Simulation summary

[HSE] Sn₂GeSi₇ (Imm2): theoretical bandgap = 0.7 eV
[HSE12s] PtMnTe₄ (P2/m) (remark: not the ground state): theoretical bandgap = 0.0 eV
[rev-vdW-DF2] Pt₃In₄ (R3̄m): theoretical bandgap = 0.0 eV
[HSEsol] CsAgMgTe₂ (I4̄m2): theoretical bandgap = 2.4 eV
[PBEsol+DMFT] TaNbAsSb (Pmm2): theoretical bandgap = 0.0 eV
[HSE] Fe2PdPt (I-4m2): theoretical bandgap = 0.0 eV
[HSE12s] Ag2HgGeS3Te (Cm): theoretical bandgap = 0.9 eV
[HSE] MgCd₄Se₅ (R3m): theoretical bandgap = 1.8 eV
[HSE] Mg₂Hg₂Se₃Te (R3m), biaxially strained by -1% in the (112̄0) plane: theoretical bandgap = 0.8 eV
[r²SCAN] δ-AuSn, under uniaxial strain of +0.5% in the [112̄0] direction: theoretical bandgap = 0.0 eV; vs experimental value: unstrained AuSn (B8_1, P63/mmc): band gap 0 eV (a metal, no gap)
[GGA-PBEsol] RbLiSeO4 (F-43m): theoretical bandgap = 3.9 eV
[DD-RSH-CAM] SrLu2O4 (Fd-3m), on the lattice of CaLu2O4: theoretical bandgap = 6.8 eV